DFT results

gas-phase reaction CoCp(CO)2 + SiH(OSiH3)3 → CoH(CO)2 + Si(OSiH3)3(cyclo[CHCHCHCHCH]), second reactant: a molecular model of a hydride; surface modeled: silica by ωB97X-D3(BJ) → interatomic distance R(Co-H) of the newly created bond in the first product 1.58 Å, Mayer bond order of the new Co-H bond in the first product 0.88, Hirshfeld charge q(Co) in the first product 0.10 e, Si–C internuclear separation for the new bond in the second-listed product 1.87 Å, Mayer bond order (MBO) of the newly formed Si–C bond in the second product 0.98, Hirshfeld (stockholder) charge on the reaction-centre Si of the second product 0.56 e